Relaxed structures from a DFT study of an adlayer of CH3O on Ir(100)

They can include metastable forms and reference structures, such as a clean host or a free molecule. Learned potentials proposed many of the starting structures, and made any amorphous part.

A slab (CH3Ir80O), relaxed in rev-vdW-DF2 with the first 48 atoms held:
85
Lattice="10.9144 0 0 0 10.9144 0 0 0 25" pbc="T T F"
Ir 0 0 6
Ir 2.729 0 6
Ir 5.457 0 6
Ir 8.186 0 6
Ir 0 2.729 6
Ir 2.729 2.729 6
Ir 5.457 2.729 6
Ir 8.186 2.729 6
Ir 0 5.457 6
Ir 2.729 5.457 6
Ir 5.457 5.457 6
Ir 8.186 5.457 6
Ir 0 8.186 6
Ir 2.729 8.186 6
Ir 5.457 8.186 6
Ir 8.186 8.186 6
Ir 1.364 1.364 7.929
Ir 4.093 1.364 7.929
Ir 6.822 1.364 7.929
Ir 9.55 1.364 7.929
Ir 1.364 4.093 7.929
Ir 4.093 4.093 7.929
Ir 6.822 4.093 7.929
Ir 9.55 4.093 7.929
Ir 1.364 6.822 7.929
Ir 4.093 6.822 7.929
Ir 6.822 6.822 7.929
Ir 9.55 6.822 7.929
Ir 1.364 9.55 7.929
Ir 4.093 9.55 7.929
Ir 6.822 9.55 7.929
Ir 9.55 9.55 7.929
Ir 0 0 9.859
Ir 2.729 0 9.859
Ir 5.457 0 9.859
Ir 8.186 0 9.859
Ir 0 2.729 9.859
Ir 2.729 2.729 9.859
Ir 5.457 2.729 9.859
Ir 8.186 2.729 9.859
Ir 0 5.457 9.859
Ir 2.729 5.457 9.859
Ir 5.457 5.457 9.859
Ir 8.186 5.457 9.859
Ir 0 8.186 9.859
Ir 2.729 8.186 9.859
Ir 5.457 8.186 9.859
Ir 8.186 8.186 9.859
Ir 1.364 1.363 11.84
Ir 4.081 1.371 11.833
Ir 6.822 1.362 11.815
Ir 9.562 1.371 11.833
Ir 1.364 4.097 11.83
Ir 4.08 4.08 11.834
Ir 6.822 4.094 11.814
Ir 9.563 4.08 11.834
Ir 1.364 6.824 11.809
Ir 4.1 6.818 11.808
Ir 6.822 6.82 11.818
Ir 9.543 6.818 11.808
Ir 4.1 9.549 11.808
Ir 9.543 9.549 11.808
Ir 1.364 9.55 11.812
Ir 6.822 9.55 11.816
Ir 5.474 2.728 13.641
Ir 8.169 2.728 13.641
Ir 2.735 5.482 13.633
Ir 5.46 5.461 13.64
Ir 8.182 5.461 13.64
Ir 10.909 5.482 13.633
Ir 2.73 8.183 13.631
Ir 5.456 8.185 13.635
Ir 8.187 8.185 13.635
Ir 10.913 8.183 13.631
Ir 2.735 10.886 13.632
Ir 5.46 10.909 13.639
Ir 8.183 10.909 13.639
Ir 10.908 10.886 13.632
Ir 2.799 2.74 13.717
Ir 10.844 2.74 13.717
O 1.365 2.62 15.225
H 1.365 4.555 16.037
C 1.365 3.496 16.359
H 0.461 3.287 16.951
H 2.268 3.286 16.951

A slab (CH3Ir80O), relaxed in rev-vdW-DF2 with the first 48 atoms held:
85
Lattice="10.9144 0 0 0 10.9144 0 0 0 25" pbc="T T F"
Ir 0 0 6
Ir 2.729 0 6
Ir 5.457 0 6
Ir 8.186 0 6
Ir 0 2.729 6
Ir 2.729 2.729 6
Ir 5.457 2.729 6
Ir 8.186 2.729 6
Ir 0 5.457 6
Ir 2.729 5.457 6
Ir 5.457 5.457 6
Ir 8.186 5.457 6
Ir 0 8.186 6
Ir 2.729 8.186 6
Ir 5.457 8.186 6
Ir 8.186 8.186 6
Ir 1.364 1.364 7.929
Ir 4.093 1.364 7.929
Ir 6.822 1.364 7.929
Ir 9.55 1.364 7.929
Ir 1.364 4.093 7.929
Ir 4.093 4.093 7.929
Ir 6.822 4.093 7.929
Ir 9.55 4.093 7.929
Ir 1.364 6.822 7.929
Ir 4.093 6.822 7.929
Ir 6.822 6.822 7.929
Ir 9.55 6.822 7.929
Ir 1.364 9.55 7.929
Ir 4.093 9.55 7.929
Ir 6.822 9.55 7.929
Ir 9.55 9.55 7.929
Ir 0 0 9.859
Ir 2.729 0 9.859
Ir 5.457 0 9.859
Ir 8.186 0 9.859
Ir 0 2.729 9.859
Ir 2.729 2.729 9.859
Ir 5.457 2.729 9.859
Ir 8.186 2.729 9.859
Ir 0 5.457 9.859
Ir 2.729 5.457 9.859
Ir 5.457 5.457 9.859
Ir 8.186 5.457 9.859
Ir 0 8.186 9.859
Ir 2.729 8.186 9.859
Ir 5.457 8.186 9.859
Ir 8.186 8.186 9.859
Ir 1.364 1.363 11.818
Ir 4.086 1.361 11.808
Ir 6.822 1.367 11.809
Ir 9.557 1.361 11.808
Ir 1.364 4.093 11.817
Ir 4.086 4.092 11.808
Ir 6.822 4.093 11.813
Ir 9.557 4.092 11.808
Ir 1.364 6.82 11.816
Ir 4.105 6.828 11.834
Ir 6.822 6.821 11.84
Ir 9.538 6.828 11.833
Ir 4.106 9.538 11.834
Ir 9.537 9.538 11.834
Ir 1.364 9.551 11.814
Ir 6.822 9.554 11.831
Ir 0.003 0.004 13.64
Ir 2.725 0.004 13.64
Ir 5.452 0.025 13.634
Ir 8.192 0.025 13.634
Ir 2.73 2.728 13.635
Ir 5.456 2.726 13.632
Ir 8.187 2.726 13.632
Ir 10.913 2.728 13.635
Ir 5.451 5.43 13.633
Ir 8.192 5.43 13.633
Ir 0.003 5.452 13.639
Ir 2.726 5.452 13.639
Ir 0.017 8.186 13.641
Ir 2.712 8.186 13.641
Ir 5.387 8.198 13.718
Ir 8.256 8.198 13.718
O 6.822 8.079 15.227
H 6.813 10.014 16.037
C 6.82 8.955 16.361
H 5.92 8.741 16.955
H 7.726 8.751 16.95

A slab (CH3Ir80O), relaxed in rev-vdW-DF2 with the first 48 atoms held:
85
Lattice="10.9144 0 0 0 10.9144 0 0 0 25" pbc="T T F"
Ir 0 0 6
Ir 2.729 0 6
Ir 5.457 0 6
Ir 8.186 0 6
Ir 0 2.729 6
Ir 2.729 2.729 6
Ir 5.457 2.729 6
Ir 8.186 2.729 6
Ir 0 5.457 6
Ir 2.729 5.457 6
Ir 5.457 5.457 6
Ir 8.186 5.457 6
Ir 0 8.186 6
Ir 2.729 8.186 6
Ir 5.457 8.186 6
Ir 8.186 8.186 6
Ir 1.364 1.364 7.929
Ir 4.093 1.364 7.929
Ir 6.822 1.364 7.929
Ir 9.55 1.364 7.929
Ir 1.364 4.093 7.929
Ir 4.093 4.093 7.929
Ir 6.822 4.093 7.929
Ir 9.55 4.093 7.929
Ir 1.364 6.822 7.929
Ir 4.093 6.822 7.929
Ir 6.822 6.822 7.929
Ir 9.55 6.822 7.929
Ir 1.364 9.55 7.929
Ir 4.093 9.55 7.929
Ir 6.822 9.55 7.929
Ir 9.55 9.55 7.929
Ir 0 0 9.859
Ir 2.729 0 9.859
Ir 5.457 0 9.859
Ir 8.186 0 9.859
Ir 0 2.729 9.859
Ir 2.729 2.729 9.859
Ir 5.457 2.729 9.859
Ir 8.186 2.729 9.859
Ir 0 5.457 9.859
Ir 2.729 5.457 9.859
Ir 5.457 5.457 9.859
Ir 8.186 5.457 9.859
Ir 0 8.186 9.859
Ir 2.729 8.186 9.859
Ir 5.457 8.186 9.859
Ir 8.186 8.186 9.859
Ir 1.352 1.378 11.834
Ir 4.09 1.357 11.808
Ir 6.821 1.357 11.808
Ir 9.557 1.376 11.834
Ir 1.368 4.093 11.831
Ir 4.095 4.093 11.809
Ir 6.822 4.093 11.813
Ir 9.549 4.093 11.84
Ir 1.352 6.808 11.834
Ir 4.09 6.829 11.808
Ir 6.821 6.828 11.808
Ir 9.557 6.809 11.834
Ir 1.365 9.55 11.814
Ir 4.092 9.55 11.818
Ir 6.822 9.55 11.817
Ir 9.548 9.55 11.816
Ir 5.456 0.002 13.635
Ir 2.754 2.723 13.634
Ir 5.455 2.727 13.632
Ir 8.158 2.722 13.633
Ir 2.754 5.463 13.634
Ir 5.455 5.458 13.632
Ir 8.158 5.464 13.633
Ir 0 8.203 13.641
Ir 2.733 8.189 13.64
Ir 5.456 8.184 13.635
Ir 8.181 8.189 13.639
Ir 0 10.898 13.641
Ir 2.733 10.911 13.64
Ir 8.181 10.912 13.639
Ir 0.012 2.659 13.718
Ir 0.012 5.527 13.718
O 10.81 4.093 15.228
H 1.833 4.092 16.034
C 0.774 4.093 16.36
H 0.566 3.189 16.952
H 0.566 4.996 16.952

A slab (C3H9Ir80O3), relaxed in rev-vdW-DF2 with the first 48 atoms held:
95
Lattice="10.9144 0 0 0 10.9144 0 0 0 25" pbc="T T F"
Ir 0 0 6
Ir 2.729 0 6
Ir 5.457 0 6
Ir 8.186 0 6
Ir 0 2.729 6
Ir 2.729 2.729 6
Ir 5.457 2.729 6
Ir 8.186 2.729 6
Ir 0 5.457 6
Ir 2.729 5.457 6
Ir 5.457 5.457 6
Ir 8.186 5.457 6
Ir 0 8.186 6
Ir 2.729 8.186 6
Ir 5.457 8.186 6
Ir 8.186 8.186 6
Ir 1.364 1.364 7.929
Ir 4.093 1.364 7.929
Ir 6.822 1.364 7.929
Ir 9.55 1.364 7.929
Ir 1.364 4.093 7.929
Ir 4.093 4.093 7.929
Ir 6.822 4.093 7.929
Ir 9.55 4.093 7.929
Ir 1.364 6.822 7.929
Ir 4.093 6.822 7.929
Ir 6.822 6.822 7.929
Ir 9.55 6.822 7.929
Ir 1.364 9.55 7.929
Ir 4.093 9.55 7.929
Ir 6.822 9.55 7.929
Ir 9.55 9.55 7.929
Ir 0 0 9.859
Ir 2.729 0 9.859
Ir 5.457 0 9.859
Ir 8.186 0 9.859
Ir 0 2.729 9.859
Ir 2.729 2.729 9.859
Ir 5.457 2.729 9.859
Ir 8.186 2.729 9.859
Ir 0 5.457 9.859
Ir 2.729 5.457 9.859
Ir 5.457 5.457 9.859
Ir 8.186 5.457 9.859
Ir 0 8.186 9.859
Ir 2.729 8.186 9.859
Ir 5.457 8.186 9.859
Ir 8.186 8.186 9.859
Ir 1.372 1.357 11.813
Ir 4.106 1.379 11.813
Ir 6.811 1.376 11.836
Ir 9.553 1.356 11.838
Ir 1.347 4.082 11.814
Ir 4.088 4.109 11.803
Ir 6.835 4.084 11.84
Ir 9.55 4.069 11.842
Ir 1.367 6.828 11.798
Ir 4.105 6.809 11.828
Ir 6.814 6.809 11.823
Ir 9.552 6.828 11.798
Ir 4.091 9.535 11.79
Ir 1.351 9.56 11.822
Ir 6.836 9.561 11.82
Ir 9.551 9.572 11.843
Ir 2.734 2.731 13.614
Ir 0.007 5.481 13.632
Ir 2.707 5.467 13.627
Ir 8.205 5.481 13.633
Ir 0.007 8.164 13.637
Ir 2.73 8.186 13.634
Ir 5.453 8.2 13.634
Ir 8.184 8.165 13.638
Ir 2.755 10.903 13.623
Ir 5.43 10.893 13.625
Ir 5.415 2.676 13.697
Ir 0.04 2.804 13.703
Ir 8.172 2.797 13.696
Ir 5.441 5.531 13.715
Ir 0.044 10.835 13.707
Ir 8.151 10.829 13.712
O 8.244 1.361 15.198
O 10.875 1.36 15.201
O 5.537 4.099 15.241
H 1.885 1.375 16.027
H 3.579 4.146 15.991
H 6.349 1.263 16.08
C 0.821 1.361 16.34
C 4.629 4.12 16.345
C 7.416 1.36 16.36
H 0.619 0.45 16.924
H 0.597 2.258 16.937
H 7.577 2.308 16.898
H 4.792 3.211 16.945
H 4.839 5.018 16.946
H 7.713 0.506 16.987

A slab (C3H9Ir80O3), relaxed in rev-vdW-DF2 with the first 48 atoms held:
95
Lattice="10.9144 0 0 0 10.9144 0 0 0 25" pbc="T T F"
Ir 0 0 6
Ir 2.729 0 6
Ir 5.457 0 6
Ir 8.186 0 6
Ir 0 2.729 6
Ir 2.729 2.729 6
Ir 5.457 2.729 6
Ir 8.186 2.729 6
Ir 0 5.457 6
Ir 2.729 5.457 6
Ir 5.457 5.457 6
Ir 8.186 5.457 6
Ir 0 8.186 6
Ir 2.729 8.186 6
Ir 5.457 8.186 6
Ir 8.186 8.186 6
Ir 1.364 1.364 7.929
Ir 4.093 1.364 7.929
Ir 6.822 1.364 7.929
Ir 9.55 1.364 7.929
Ir 1.364 4.093 7.929
Ir 4.093 4.093 7.929
Ir 6.822 4.093 7.929
Ir 9.55 4.093 7.929
Ir 1.364 6.822 7.929
Ir 4.093 6.822 7.929
Ir 6.822 6.822 7.929
Ir 9.55 6.822 7.929
Ir 1.364 9.55 7.929
Ir 4.093 9.55 7.929
Ir 6.822 9.55 7.929
Ir 9.55 9.55 7.929
Ir 0 0 9.859
Ir 2.729 0 9.859
Ir 5.457 0 9.859
Ir 8.186 0 9.859
Ir 0 2.729 9.859
Ir 2.729 2.729 9.859
Ir 5.457 2.729 9.859
Ir 8.186 2.729 9.859
Ir 0 5.457 9.859
Ir 2.729 5.457 9.859
Ir 5.457 5.457 9.859
Ir 8.186 5.457 9.859
Ir 0 8.186 9.859
Ir 2.729 8.186 9.859
Ir 5.457 8.186 9.859
Ir 8.186 8.186 9.859
Ir 1.364 1.36 11.823
Ir 4.079 1.377 11.825
Ir 6.822 1.364 11.805
Ir 9.564 1.377 11.825
Ir 1.364 4.078 11.809
Ir 4.095 4.095 11.838
Ir 6.822 4.117 11.844
Ir 9.548 4.095 11.838
Ir 1.364 6.821 11.789
Ir 4.094 6.823 11.812
Ir 6.822 6.821 11.847
Ir 9.549 6.823 11.812
Ir 4.115 9.543 11.813
Ir 6.822 9.529 11.846
Ir 9.528 9.543 11.813
Ir 1.364 9.563 11.785
Ir 5.454 0.018 13.641
Ir 8.189 0.018 13.641
Ir 5.469 2.708 13.644
Ir 8.174 2.708 13.644
Ir 0.025 5.473 13.615
Ir 2.704 5.473 13.615
Ir 0.028 8.194 13.614
Ir 2.701 8.194 13.614
Ir 0 10.893 13.626
Ir 2.729 10.893 13.626
Ir 2.79 2.713 13.712
Ir 10.853 2.713 13.712
Ir 5.417 5.387 13.708
Ir 8.226 5.387 13.708
Ir 5.414 8.263 13.707
Ir 8.229 8.263 13.707
O 1.364 2.836 15.24
O 5.5 6.828 15.207
O 8.143 6.827 15.207
H 1.365 0.888 16.021
H 3.578 6.818 16.034
H 10.065 6.821 16.035
C 4.641 6.826 16.346
C 9.002 6.826 16.346
C 1.364 1.943 16.358
H 4.862 5.925 16.938
H 8.784 5.923 16.936
H 4.849 7.734 16.933
H 8.791 7.731 16.936
H 0.46 2.142 16.953
H 2.268 2.143 16.953

A slab (C3H9Ir80O3), relaxed in rev-vdW-DF2 with the first 48 atoms held:
95
Lattice="10.9144 0 0 0 10.9144 0 0 0 25" pbc="T T F"
Ir 0 0 6
Ir 2.729 0 6
Ir 5.457 0 6
Ir 8.186 0 6
Ir 0 2.729 6
Ir 2.729 2.729 6
Ir 5.457 2.729 6
Ir 8.186 2.729 6
Ir 0 5.457 6
Ir 2.729 5.457 6
Ir 5.457 5.457 6
Ir 8.186 5.457 6
Ir 0 8.186 6
Ir 2.729 8.186 6
Ir 5.457 8.186 6
Ir 8.186 8.186 6
Ir 1.364 1.364 7.929
Ir 4.093 1.364 7.929
Ir 6.822 1.364 7.929
Ir 9.55 1.364 7.929
Ir 1.364 4.093 7.929
Ir 4.093 4.093 7.929
Ir 6.822 4.093 7.929
Ir 9.55 4.093 7.929
Ir 1.364 6.822 7.929
Ir 4.093 6.822 7.929
Ir 6.822 6.822 7.929
Ir 9.55 6.822 7.929
Ir 1.364 9.55 7.929
Ir 4.093 9.55 7.929
Ir 6.822 9.55 7.929
Ir 9.55 9.55 7.929
Ir 0 0 9.859
Ir 2.729 0 9.859
Ir 5.457 0 9.859
Ir 8.186 0 9.859
Ir 0 2.729 9.859
Ir 2.729 2.729 9.859
Ir 5.457 2.729 9.859
Ir 8.186 2.729 9.859
Ir 0 5.457 9.859
Ir 2.729 5.457 9.859
Ir 5.457 5.457 9.859
Ir 8.186 5.457 9.859
Ir 0 8.186 9.859
Ir 2.729 8.186 9.859
Ir 5.457 8.186 9.859
Ir 8.186 8.186 9.859
Ir 1.371 1.347 11.838
Ir 4.071 1.366 11.839
Ir 6.82 1.371 11.799
Ir 9.558 1.385 11.813
Ir 1.363 4.093 11.848
Ir 4.069 4.093 11.845
Ir 6.819 4.093 11.807
Ir 9.57 4.093 11.842
Ir 1.371 6.839 11.838
Ir 4.071 6.82 11.839
Ir 6.82 6.815 11.799
Ir 9.558 6.8 11.814
Ir 1.365 9.55 11.813
Ir 6.825 9.55 11.804
Ir 4.114 9.55 11.802
Ir 9.534 9.55 11.79
Ir 5.484 0.002 13.627
Ir 5.482 2.726 13.641
Ir 8.162 2.721 13.637
Ir 5.482 5.46 13.641
Ir 8.162 5.464 13.637
Ir 5.484 8.184 13.626
Ir 8.182 8.189 13.627
Ir 10.885 8.209 13.617
Ir 8.182 10.911 13.627
Ir 10.885 10.891 13.617
Ir 2.749 0.027 13.692
Ir 2.805 2.707 13.713
Ir 10.827 2.69 13.708
Ir 2.805 5.478 13.713
Ir 10.827 5.495 13.708
Ir 2.748 8.158 13.692
O 1.343 2.781 15.204
O 1.343 5.401 15.204
O 2.638 9.551 15.266
H 4.62 9.552 15.967
H 1.224 0.875 16.065
H 1.236 7.304 16.077
C 3.578 9.551 16.344
C 1.314 1.939 16.356
C 1.314 6.237 16.36
H 2.246 2.098 16.921
H 2.24 6.065 16.931
H 0.444 2.228 16.966
H 0.437 5.953 16.962
H 3.408 8.649 16.952
H 3.407 10.454 16.951

A slab (C3H9Ir80O3), relaxed in rev-vdW-DF2 with the first 48 atoms held:
95
Lattice="10.9144 0 0 0 10.9144 0 0 0 25" pbc="T T F"
Ir 0 0 6
Ir 2.729 0 6
Ir 5.457 0 6
Ir 8.186 0 6
Ir 0 2.729 6
Ir 2.729 2.729 6
Ir 5.457 2.729 6
Ir 8.186 2.729 6
Ir 0 5.457 6
Ir 2.729 5.457 6
Ir 5.457 5.457 6
Ir 8.186 5.457 6
Ir 0 8.186 6
Ir 2.729 8.186 6
Ir 5.457 8.186 6
Ir 8.186 8.186 6
Ir 1.364 1.364 7.929
Ir 4.093 1.364 7.929
Ir 6.822 1.364 7.929
Ir 9.55 1.364 7.929
Ir 1.364 4.093 7.929
Ir 4.093 4.093 7.929
Ir 6.822 4.093 7.929
Ir 9.55 4.093 7.929
Ir 1.364 6.822 7.929
Ir 4.093 6.822 7.929
Ir 6.822 6.822 7.929
Ir 9.55 6.822 7.929
Ir 1.364 9.55 7.929
Ir 4.093 9.55 7.929
Ir 6.822 9.55 7.929
Ir 9.55 9.55 7.929
Ir 0 0 9.859
Ir 2.729 0 9.859
Ir 5.457 0 9.859
Ir 8.186 0 9.859
Ir 0 2.729 9.859
Ir 2.729 2.729 9.859
Ir 5.457 2.729 9.859
Ir 8.186 2.729 9.859
Ir 0 5.457 9.859
Ir 2.729 5.457 9.859
Ir 5.457 5.457 9.859
Ir 8.186 5.457 9.859
Ir 0 8.186 9.859
Ir 2.729 8.186 9.859
Ir 5.457 8.186 9.859
Ir 8.186 8.186 9.859
Ir 1.364 1.363 11.832
Ir 4.08 1.371 11.824
Ir 6.822 1.363 11.806
Ir 9.563 1.371 11.824
Ir 1.364 4.081 11.8
Ir 4.094 4.089 11.84
Ir 6.822 4.117 11.842
Ir 9.549 4.089 11.84
Ir 1.364 6.824 11.786
Ir 4.095 6.818 11.812
Ir 6.822 6.821 11.849
Ir 9.548 6.818 11.812
Ir 4.115 9.539 11.813
Ir 6.822 9.527 11.844
Ir 9.528 9.539 11.813
Ir 1.364 9.565 11.788
Ir 5.454 0.018 13.641
Ir 8.189 0.018 13.641
Ir 5.47 2.707 13.644
Ir 8.173 2.707 13.644
Ir 0.025 5.471 13.616
Ir 2.704 5.471 13.615
Ir 0.027 8.19 13.614
Ir 2.701 8.19 13.614
Ir 0 10.89 13.625
Ir 2.729 10.889 13.625
Ir 2.789 2.739 13.71
Ir 10.854 2.739 13.71
Ir 5.418 5.386 13.708
Ir 8.225 5.386 13.708
Ir 5.415 8.263 13.707
Ir 8.228 8.263 13.707
O 1.364 2.607 15.237
O 5.499 6.828 15.207
O 8.143 6.828 15.207
H 3.574 6.835 16.03
H 10.067 6.833 16.032
H 1.36 4.541 16.053
C 4.636 6.829 16.345
C 9.004 6.83 16.345
C 1.364 3.479 16.37
H 4.846 5.923 16.934
H 8.793 5.924 16.935
H 4.851 7.731 16.938
H 8.79 7.733 16.937
H 0.462 3.265 16.964
H 2.268 3.271 16.962

A slab (C5H15Ir80O5), relaxed in rev-vdW-DF2 with the first 48 atoms held:
105
Lattice="10.9144 0 0 0 10.9144 0 0 0 25" pbc="T T F"
Ir 0 0 6
Ir 2.729 0 6
Ir 5.457 0 6
Ir 8.186 0 6
Ir 0 2.729 6
Ir 2.729 2.729 6
Ir 5.457 2.729 6
Ir 8.186 2.729 6
Ir 0 5.457 6
Ir 2.729 5.457 6
Ir 5.457 5.457 6
Ir 8.186 5.457 6
Ir 0 8.186 6
Ir 2.729 8.186 6
Ir 5.457 8.186 6
Ir 8.186 8.186 6
Ir 1.364 1.364 7.929
Ir 4.093 1.364 7.929
Ir 6.822 1.364 7.929
Ir 9.55 1.364 7.929
Ir 1.364 4.093 7.929
Ir 4.093 4.093 7.929
Ir 6.822 4.093 7.929
Ir 9.55 4.093 7.929
Ir 1.364 6.822 7.929
Ir 4.093 6.822 7.929
Ir 6.822 6.822 7.929
Ir 9.55 6.822 7.929
Ir 1.364 9.55 7.929
Ir 4.093 9.55 7.929
Ir 6.822 9.55 7.929
Ir 9.55 9.55 7.929
Ir 0 0 9.859
Ir 2.729 0 9.859
Ir 5.457 0 9.859
Ir 8.186 0 9.859
Ir 0 2.729 9.859
Ir 2.729 2.729 9.859
Ir 5.457 2.729 9.859
Ir 8.186 2.729 9.859
Ir 0 5.457 9.859
Ir 2.729 5.457 9.859
Ir 5.457 5.457 9.859
Ir 8.186 5.457 9.859
Ir 0 8.186 9.859
Ir 2.729 8.186 9.859
Ir 5.457 8.186 9.859
Ir 8.186 8.186 9.859
Ir 1.364 1.364 11.769
Ir 4.107 1.378 11.808
Ir 6.822 1.359 11.778
Ir 9.536 1.378 11.808
Ir 1.364 4.114 11.824
Ir 4.105 4.081 11.827
Ir 6.822 4.111 11.839
Ir 9.538 4.081 11.827
Ir 4.085 6.823 11.826
Ir 9.558 6.823 11.826
Ir 1.364 9.53 11.824
Ir 6.822 9.525 11.818
Ir 4.086 9.557 11.804
Ir 9.557 9.557 11.804
Ir 1.364 6.822 11.852
Ir 6.822 6.821 11.854
Ir 0.009 0.028 13.616
Ir 2.72 0.027 13.616
Ir 5.457 0.005 13.606
Ir 8.186 0.005 13.606
Ir 0.019 2.701 13.619
Ir 2.71 2.701 13.619
Ir 5.402 2.685 13.692
Ir 8.241 2.685 13.692
Ir 0.065 5.419 13.713
Ir 2.664 5.419 13.713
Ir 5.513 5.44 13.697
Ir 8.131 5.44 13.697
Ir 0.064 8.232 13.711
Ir 2.665 8.232 13.711
Ir 5.515 8.229 13.704
Ir 8.128 8.229 13.704
O 4.095 5.517 15.214
O 9.548 5.517 15.214
O 4.089 8.144 15.216
O 9.554 8.145 15.216
O 6.822 2.792 15.256
H 6.824 0.814 15.952
H 3.995 3.595 16.037
H 9.647 3.595 16.037
H 4.091 10.089 15.992
H 9.552 10.09 15.992
C 6.821 1.857 16.331
C 4.096 4.654 16.347
C 9.545 4.654 16.347
C 4.089 9.033 16.329
C 9.552 9.033 16.329
H 5.917 2.023 16.94
H 7.724 2.026 16.942
H 5.046 4.795 16.887
H 8.594 4.794 16.885
H 3.182 8.839 16.924
H 4.991 8.831 16.93
H 8.649 8.833 16.928
H 10.459 8.838 16.925
H 3.244 4.934 16.988
H 10.396 4.934 16.988

A slab (C5H15Ir80O5), relaxed in rev-vdW-DF2 with the first 48 atoms held:
105
Lattice="10.9144 0 0 0 10.9144 0 0 0 25" pbc="T T F"
Ir 0 0 6
Ir 2.729 0 6
Ir 5.457 0 6
Ir 8.186 0 6
Ir 0 2.729 6
Ir 2.729 2.729 6
Ir 5.457 2.729 6
Ir 8.186 2.729 6
Ir 0 5.457 6
Ir 2.729 5.457 6
Ir 5.457 5.457 6
Ir 8.186 5.457 6
Ir 0 8.186 6
Ir 2.729 8.186 6
Ir 5.457 8.186 6
Ir 8.186 8.186 6
Ir 1.364 1.364 7.929
Ir 4.093 1.364 7.929
Ir 6.822 1.364 7.929
Ir 9.55 1.364 7.929
Ir 1.364 4.093 7.929
Ir 4.093 4.093 7.929
Ir 6.822 4.093 7.929
Ir 9.55 4.093 7.929
Ir 1.364 6.822 7.929
Ir 4.093 6.822 7.929
Ir 6.822 6.822 7.929
Ir 9.55 6.822 7.929
Ir 1.364 9.55 7.929
Ir 4.093 9.55 7.929
Ir 6.822 9.55 7.929
Ir 9.55 9.55 7.929
Ir 0 0 9.859
Ir 2.729 0 9.859
Ir 5.457 0 9.859
Ir 8.186 0 9.859
Ir 0 2.729 9.859
Ir 2.729 2.729 9.859
Ir 5.457 2.729 9.859
Ir 8.186 2.729 9.859
Ir 0 5.457 9.859
Ir 2.729 5.457 9.859
Ir 5.457 5.457 9.859
Ir 8.186 5.457 9.859
Ir 0 8.186 9.859
Ir 2.729 8.186 9.859
Ir 5.457 8.186 9.859
Ir 8.186 8.186 9.859
Ir 1.359 1.364 11.776
Ir 4.092 1.364 11.809
Ir 6.823 1.364 11.769
Ir 9.547 1.364 11.784
Ir 1.377 4.102 11.841
Ir 4.087 4.075 11.829
Ir 6.823 4.122 11.816
Ir 9.552 4.094 11.804
Ir 4.095 6.822 11.835
Ir 9.552 6.822 11.835
Ir 1.377 9.54 11.842
Ir 6.823 9.521 11.816
Ir 9.552 9.549 11.804
Ir 4.087 9.568 11.829
Ir 1.366 6.821 11.857
Ir 6.824 6.822 11.852
Ir 5.484 0.025 13.609
Ir 8.182 0.028 13.609
Ir 10.899 0.024 13.608
Ir 5.484 2.704 13.609
Ir 8.182 2.701 13.609
Ir 10.899 2.705 13.608
Ir 2.711 2.752 13.684
Ir 0.054 5.415 13.711
Ir 2.669 5.434 13.716
Ir 5.526 5.417 13.71
Ir 8.128 5.412 13.71
Ir 0.055 8.228 13.711
Ir 2.67 8.209 13.717
Ir 5.526 8.226 13.71
Ir 8.128 8.231 13.71
Ir 2.711 10.891 13.684
O 4.114 5.514 15.218
O 9.545 5.505 15.222
O 4.115 8.13 15.219
O 9.545 8.141 15.222
O 2.832 1.364 15.27
H 0.854 1.363 15.969
H 4.229 3.584 16.029
H 9.533 3.559 15.994
H 4.234 10.06 16.027
H 9.535 10.089 15.989
C 1.896 1.363 16.346
C 4.144 4.642 16.345
C 9.539 4.615 16.334
C 4.145 9.003 16.344
C 9.542 9.035 16.332
H 3.214 4.79 16.917
H 8.634 4.816 16.93
H 10.445 4.808 16.932
H 8.638 8.836 16.93
H 10.447 8.842 16.929
H 3.213 8.859 16.916
H 2.067 0.461 16.956
H 2.066 2.265 16.956
H 5.018 4.913 16.959
H 5.016 8.73 16.961
